Computed values

Task: estimate the r²SCAN result for YbGaGe (No. 194).
Answer: shear modulus 37.0 GPa, Young's modulus 92.1 GPa, Poisson ratio 0.24, density 8.31 g/cm³, hydrostatic bulk modulus 54.0 GPa and universal anisotropy index 1.6

Task: estimate the GW (G0W0 from r2SCAN) result for CdGeN2 (No. 33).
Answer: computed least direct gap 2.32 eV, quasiparticle weight at valence top 0.76, quasiparticle weight at conduction bottom 0.81 and computed least direct gap with spin-orbit coupling 2.32 eV

Q: What does r²SCAN give for CePm2ErN4 (No. 10)?
A: The nearest neighbours (Ce–N) is 2.44 Å, the nearest neighbours (Er–N) is 2.44 Å and the nearest neighbours (Pm–N) is 2.55 Å.

Task: estimate the r2SCAN+rVV10 result for Ba2BeNpS5 (No. 36).
Answer: mean Bader basin volume (Ba) 25.8 Å³, mean Bader basin volume (Be) 2.4 Å³, mean Bader basin volume (Np) 19.1 Å³ and mean Bader basin volume (S) 31.0 Å³

Task: estimate the r²SCAN result for Ni3Zn2As (No. 166).
Answer: mean Bader basin volume (Ni) 11.9 Å³, mean Bader basin volume (Zn) 12.3 Å³ and mean Bader basin volume (As) 14.9 Å³

Task: estimate the r²SCAN result for Y3RhPt2In2Sn (No. 38).
Answer: absorption of a small sphere in water (400 to 700 nm) 13 μm²/μm³ and absorption of a small sphere in water (700 to 1350 nm) 7.4 μm²/μm³

Q: What does r2SCAN+rVV10 shifted to the HSE06 gap give for C3H4F3NO (No. 14)?
A: The onset of direct absorption at 1 per μm is 6.74 eV, the computed onset above band gap is 0.00 eV, the onset of direct absorption at 10 per μm is 6.77 eV, the direct absorption at 589 nm is 0.00 per μm and the efficiency of an ideal solar cell 0.5 μm thick by direct absorption is 0.0 %.

Q: What does r2SCAN+U give for AgNiCoF6 (No. 15)?
A: The volume is 13.2 Å³ per atom.